Calculations on initially clean Al(100) after adsorption of 6.3 Br atoms per nm² (surface area of 1.27 nm² per cell) with r2SCAN+rVV10 (remark: a rebuilt layer, which a real surface needn't reach) yield a number of broken back bonds per cell of 34.

With r2SCAN+rVV10, we obtain for initially bare Rh(111), after adsorbing 12.1 O per nm² (0.75 nm² cell) (remark: a rebuilt layer, which a real surface needn't reach; r2SCAN+rVV10's magnetism here may be an artefact) a number of broken back bonds per cell of 3.